Q: What does PBEsol give for diamond (carbon) (+1.2% (001) biaxial strain)?
A: The density is 3.490 g/cm³, the mean distance to the nearest neighbour is 1.548 Å, the shortest distance from C to its first shell of neighbours is 1.548 Å, the longest distance from C to its first shell of neighbours is 1.548 Å and the strain normal to the (001) plane is -0.314 %.
Experimentally, unstrained C (diamond, Fd-3m) has a density of 3.51 g/cm³ (type IIa).

Q: What does PBEsol give for InBiH6 (P4/mmm, No. 123) (P4/mmm configuration, 67% heteroatomic pairs)?
A: The density is 4.288 g/cm³ and the mean distance to the nearest neighbour is 1.955 Å.

Task: estimate the PBEsol result for Sc2B3N5 (R3m, No. 160).
Answer: density 3.632 g/cm³, mean distance to the nearest neighbour 1.679 Å, lattice constant a 2.861 Å, lattice constant c 37.21 Å and mean distance from the Sc site to its 4 nearest neighbours 1.991 Å

Q: What does PBEsol give for Cu3MgO4 (P3m1, No. 156)?
A: The density is 5.114 g/cm³, the mean distance to the nearest neighbour is 1.932 Å, the lattice constant a is 3.175 Å, the lattice constant c is 10.38 Å and the mean distance from the Cu site to its 4 nearest neighbours is 1.945 Å.

Task: estimate the PBE result for MgPb2Br6 (P-3m1, No. 164).
Answer: density 5.307 g/cm³, mean distance to the nearest neighbour 2.919 Å, lattice constant a 5.322 Å, lattice constant c 11.71 Å and mean distance from the Pb site to its 8 nearest neighbours 3.221 Å

Q: What does PBEsol give for Al3Cu2Ir (Fmm2, No. 42)?
A: The density is 8.039 g/cm³, the mean distance to the nearest neighbour is 2.458 Å, the lattice constant a is 4.664 Å, the lattice constant b is 9.302 Å, the lattice constant c is 7.621 Å and the mean distance from the Ir site to its 13 nearest neighbours is 2.767 Å.

Q: What does PBE give for Au7Nb (Im-3m, No. 229)?
A: The density is 16.99 g/cm³, the mean distance to the nearest neighbour is 2.858 Å, the lattice constant a is 6.601 Å and the mean distance from the Nb site to its 8 nearest neighbours is 2.858 Å.

Task: estimate the PBEsol result for B1 zinc telluride.
Answer: density 7.104 g/cm³, mean distance to the nearest neighbour 2.825 Å, lattice constant a 5.651 Å and shortest distance from Zn to another atom 2.825 Å
Experimentally, ZnTe (F-43m) has a density of 5.51 g/cm³ (300 K).

Task: estimate the PBEsol result for TiHfC2 (P4/mmm, No. 123).
Answer: density 9.259 g/cm³, mean distance to the nearest neighbour 2.234 Å, lattice constant a 3.170 Å, lattice constant c 4.468 Å and mean distance from the Ti site to its 6 nearest neighbours 2.239 Å

Q: What does PBE give for Mg4Zr2SnSiN8 (P1)?
A: The density is 4.171 g/cm³, the mean distance to the nearest neighbour is 1.983 Å, the lattice constant a is 5.271 Å, the lattice constant b is 5.910 Å, the lattice constant c is 6.883 Å and the mean distance from the Zr site to its 4 nearest neighbours is 2.083 Å.

Q: What does PBEsol give for AgSn2 (I4/mmm)?
A: The density is 8.433 g/cm³, the mean distance to the nearest neighbour is 3.011 Å, the lattice constant a is 3.217 Å, the lattice constant c is 13.13 Å and the mean distance from the Sn site to its 12 nearest neighbours is 3.234 Å.

Q: What does PBEsol give for ZrZnN2 (Ima2, No. 46)?
A: The density is 4.358 g/cm³, the mean distance to the nearest neighbour is 1.963 Å, the lattice constant a is 5.970 Å, the lattice constant b is 8.067 Å, the lattice constant c is 5.843 Å and the mean distance from the Zn site to its 3 nearest neighbours is 1.987 Å.